## Xe (space group Im-3m)
LDA+SOC results
m$_e$*: 0.44 m0

## C6H10F6N2Si (space group P2/c), at 2 GPa
HSE06+D3 results
m$_e$*: 1.93 m0

## K$_4$BeAsP (space group #160)
mTASK results
m$_e$*: 1.14 m0

## thortveitite-type Mg2As2O7 (space group C2/m), +2% uniaxial strain along [010]
DFT-r2SCAN results
m$_e$*: 0.41 m0

## GaAl$_4$PAs$_4$ (space group #44)
DFT-r2SCAN results
remark: doubtful
m$_e$*: 0.36 m0

## HfPtO$_4$ (space group #65)
DFT-PBEsol results
remark: doubtful
m$_e$*: 0.39 m0

## Sr$_2$Ta$_2$O$_7$ (space group #36)
DFT-PBEsol results
m$_e$*: 0.68 m0

## In$_2$O$_3$ (space group #36), +3% biaxial strain parallel to (001), zero out-of-plane strain
HSEsol results
m$_e$*: 0.28 m0
lab value: unstrained In2O3 (cubic, Ia-3): electron mass 0.3 m_e

## Li$_4$In$_2$Al$_2$Se$_3$S$_5$ (space group #1), -0.5% equibiaxial strain in (100)
DFT-PBEsol results
m$_e$*: 0.31 m0

## Pb2Zn3Se3Te2 (space group R3m), at 1 GPa
SOGGA results
m$_e$*: 0.58 m0

## Pb$_2$ZrO$_2$Se$_2$ (space group #139), +1% [110] uniaxial strain
DFT-HSE06 results
m$_e$*: 0.30 m0

## Na$_2$InBO$_4$ (space group #82)
DFT-PBEsol results
m$_e$*: 0.41 m0

## Sn$_3$Cl$_4$Br$_2$ (space group #164)
r²SCAN+rVV10 results
m$_e$*: 0.62 m0

## In$_6$AlP$_7$ (space group #160)
DFT-PBEsol results
m$_e$*: 0.07 m0

## C$_2$N$_4$O$_4$S$_3$ (space group #15), at a pressure of 4.5 GPa
optB88-vdW results
m$_e$*: 2.56 m0

## Sr3Ga3Ge2TaO14 (space group P321), +1% biaxial strain in the (0001) plane
DFT-PBEsol results
m$_e$*: 0.41 m0

## NaMg$_2$AlSeS$_3$ (space group #8), +2% equibiaxial strain in (010)
DFT-PBEsol results
m$_e$*: 0.25 m0

## Cd$_2$CrAl$_3$O$_8$ (space group #166), in the Zn$_2$CrAl$_3$O$_8$ lattice
DFT-PBEsol results
m$_e$*: 0.36 m0

## Ba2ScAgO4 (space group P4/mmm)
mBJ results
remark: doubtful
m$_e$*: 1.81 m0

## Cu$_4$Hg$_2$SiGeS$_4$Se$_4$ (space group #1), at a pressure of 8 GPa
DFT-PBEsol results
m$_e$*: 0.31 m0

## Na$_2$O (space group #136)
DFT (LDA) results
m$_e$*: 0.28 m0

## Cd$_3$Be$_2$STe$_4$ (space group #8), +4.5% shear deformation between [010] and [100]
DFT (LDA) results
m$_e$*: 0.12 m0

## Be$_2$SbN$_3$ (space group #36)
MVS results
m$_e$*: 0.32 m0

## Ba$_2$HgMoO$_6$ (space group #225)
vdW-DF3-opt1 results
m$_e$*: 2.90 m0

## CdHg$_3$ZnTe$_5$ (space group #160)
SOGGA11 results
m$_e$*: 0.05 m0

## Pb$_2$BiNbO$_6$ (space group #12)
WC results
m$_e$*: 0.44 m0

## Ba$_2$Cu$_2$BiSb (space group #115)
DFT-HSE06 results
remark: doubtful
m$_e$*: 0.28 m0

## Cd$_2$HgZnS$_4$ (space group #6), +3% biaxial strain parallel to (001), zero out-of-plane strain
DFT-r2SCAN results
m$_e$*: 0.12 m0

## PbSnSeTe (space group #186)
DFT-HSE06 results
m$_e$*: 0.31 m0

## C$_{10}$H$_6$S$_2$ (space group #2)
rVV10 results
m$_e$*: 1.45 m0

## K$_2$InBiBr$_6$ (space group #146)
DFT-PBEsol results
m$_e$*: 0.45 m0

## Cu$_2$GaAlS$_4$ (space group #82)
WC results
m$_e$*: 0.20 m0